{"compound": "Ge4TeSe3", "space_group": "Pmn21, #31", "method": "r2SCAN+rVV10", "ρ_calc [g cm⁻³]": 5.62, "formation energy ΔE_cp relative to the most competing phases [meV atom⁻¹]": 69, "atomisation energy per atom [eV/atom]": 3.49}
{"compound": "W3ZrSr2Ba2O6N6", "space_group": "C2, #5", "method": "r2SCAN+rVV10", "modulus of rigidity (G) [GPa]": 94, "E-modulus [GPa]": 238}
{"compound": "(11-1) ZrThO4 surface", "space_group": "P2/c, #13", "method": "the study of adsorption in HSE06 (starting from r2SCAN's structures)", "energy of fluorine adsorption with the Heyd–Scuseria–Ernzerhof (HSE06) functional [eV]": 1.26}
{"compound": "W2Bi4TeO15", "space_group": "C2/c, #15", "system": "species: O2, start: crystal", "method": "r2SCANh", "remark": "the crystal is unstable", "ΔE for O2 release [eV per molecule]": 1.20}